DFT results

According to rev-vdW-DF2, the reaction Ir(EtCp)(chd)* + H* → Ir(chd)* + EtCpH* on Ir(211) precovered with 5.5 H per nm² (1.82 nm² cell, EtCpH: 1-ethylcyclopentadiene, chd: 1,3-cyclohexadiene) has a transition-state Ir–C bond length for the bond being broken of 2.51 Å, a C–H distance in the transition state, forming bond of 1.47 Å, a magnitude of the imaginary frequency at the transition state in the rigid-slab approximation of 783 cm-1, a net atomic Bader charges summed over the adsorbate in the transition state of 0.21 e and a change in forward activation energy on including zero-point energy of -0.01 eV.